{"compound": "GaAlAs2", "space_group": "R3m", "method": "PET-OMat-S (machine-learned potential)", "lowest optical phonon at the zone centre (negative if imaginary) [cm⁻¹]": 51.61}
{"compound": "Heusler NbCo2Al", "system": "ε_biax = +1.6% in the (001) plane", "method": "PBEsol+DMFT", "largest lasting moment of a d shell in the paramagnet [μB]": 0.594, "largest instantaneous moment of a d shell [μB]": 1.711, "mass enhancement of the quasiparticles": 2.113}
{"compound": "trigonal Cs1 Ir1 O2", "space_group": "P-3m1", "method": "SevenNet-l3i5 (machine-learned potential)", "remark": "without LO-TO splitting", "highest zone-center phonon frequency [cm⁻¹]": 521}
{"compound": "orthorhombic Mo1 Ta1 W2", "space_group": "Immm", "method": "DFT-PBEsol", "formation energy [eV per atom]": -0.12}
{"compound": "Cd2Hg4STe5", "space_group": "P3m1", "method": "PET-OMAD-S (machine-learned potential)", "remark": "without LO-TO splitting", "highest zone-center phonon frequency [cm⁻¹]": 261}
{"compound": "tetragonal B1 Ir1 Mg1 Ni2", "space_group": "P4/mmm", "system": "lattice parameters set to IrNi2InB values", "method": "DFT-r2SCAN", "density of states within about 0.2 eV of the Fermi level [states/eV per atom]": 0.203, "largest spin moment on one atom [μB]": 0.000}
{"compound": "monoclinic Cu4 S3 Se3 Zr2", "space_group": "Cm", "method": "PET-OMat-S+D3(BJ) (machine-learned potential)", "volume [Å³ per atom]": 19.0}
{"compound": "Rb2LiInF6", "space_group": "Fm-3m", "method": "DFT-HSE06", "calculated smallest direct gap [eV]": 7.848}
{"compound": "BeZnSeTe", "space_group": "Pmm2", "system": "+1.5% uniaxial strain along [001]", "method": "PET-OMat-S+D3(BJ) (machine-learned potential)", "energy relative to the unstrained cell [meV/atom]": 0.938, "uniaxial stress, positive in tension [GPa]": 0.926}
{"compound": "rhombohedral B3 Ga5 P8", "space_group": "R3m", "method": "DFT-PBEsol", "elastic constant C13 [GPa]": 49.49, "elastic constant C33 [GPa]": 249.8, "elastic constant C44 [GPa]": 61.84, "Poisson's ratio (Hill average)": 0.228, "Vickers hardness (empirical estimate) [GPa]": 10.30, "longitudinal speed of sound in a polycrystal [km/s]": 7.058}
{"compound": "rhombohedral Fe1 In1 Ru2", "space_group": "R-3m", "method": "DFT-HSE06", "volume [Å³ per atom]": 14.8}
{"compound": "tetragonal Al4 Hf1 Ti2", "space_group": "I4/mmm", "method": "PET-OMAD-S (machine-learned potential)", "remark": "without LO-TO splitting", "highest zone-center phonon frequency [cm⁻¹]": 401}